Simulation summary

(131̄) monoclinic CuGe₂Sb₃ surface in Cc by r²SCAN => surface energy γ 0.6 J m-2
orthorhombic CeRhSb in Pnma by r2SCAN+rVV10 => total magnetic moment per atom 0.0 μB per atom
tetragonal LiCuAl₂Te₄ in I4̄ by HSE06 => calculated electronic band gap 2.5 eV
orthorhombic La₄N₃F in Cmmm by r2SCAN+rVV10 => atomic volume 18 A^3/atom
monoclinic Ca₂MgGe₂ in C2/m by r²SCAN => ΔE_f -0.6 eV per atom
orthorhombic K₂NaFeO₃ in Cmce by r²SCAN => ΔE_f -1.6 eV per atom
IrO3 in R-3c, interstitial Se by r²SCAN => single-atom selenium binding energy in the host 0.80 eV, change in cell volume induced by one extra selenium atom 22.1 Å3, change in total magnetic moment of the cell on adding one Se atom 2.57 Bohr magnetons
zinc blende magnesium selenide in F4̄3m by r2SCAN+rVV10 => ΔE_f -1.4 eV per atom [measured: MgSe (phase not stated): formation enthalpy -65.2 kcal/mol (298 K)]
orthorhombic ZnSnN2 in Pna21 by HSE06+D3 => calculated electronic band gap 1.5 eV
orthorhombic Pb₂₄O₂₃Te in Amm2 by HSE06+D3 => ΔE_f -1.0 eV per atom
NiAs-type BaO in P63/mmc by r2SCAN for the defects, against the other code's G0W0 band edges => p-type doping limit above the G0W0 VBM 0.40 eV, n-type Fermi-level limit below the G₀W₀ conduction band edge -0.33 eV
ThRh5As2 in Immm by r²SCAN => density 11.25 g/cm3, formation energy ΔE_cp relative to the most competing phases 13 meV per atom, cohesive energy (E_coh) 5.61 eV per atom, total DOS at the Fermi energy 0.37 per eV per atom